## near-interfacial V_O defect with one Se atom added, a-Al₂O₃ on a-InGaZnO₄, 0.2 Å into the amorphous InGaZnO4 from interface 1
DFT-r2SCAN results
remark: one site in one model; a metastable level in HSE06; the glass itself may hold the carrier; the passivant doesn't stay bonded at the defect; includes a wider rearrangement of the stack; an unsure charge correction; its depth differs with its charge; the same calculation in HSE06 missed its lab check
ε(+6/+5) − E_VBM, a-InGaZnO₄: 0.48 eV
ε(+3/+2) − E_VBM, a-InGaZnO₄: 0.53 eV

## defect complex of N_O and F near the interface of amorphous SiO₂ on amorphous InGaZnO₄, 1.3 Å into the amorphous InGaZnO4 from interface 1
DFT-HSE06 results
remark: one site in one model; a metastable level; the glass itself may hold the carrier; includes a wider rearrangement of the stack; its depth differs with its charge; this method missed its lab check
ε(0/-1) − E_VBM, a-InGaZnO₄: 2.12 eV